## PbTiO3 in I4/mcm, at 16 GPa
PBEsol results
theoretical smallest direct gap: 1.413 eV

## S (elemental sulfur) in P3121
PBE results
elastic constant C33: 92.73 GPa
elastic constant C44: 0.81 GPa
Poisson's ratio (Hill average): 0.251
experiment: S (amorphous, glassy): Poisson's ratio 0.379 (273 K)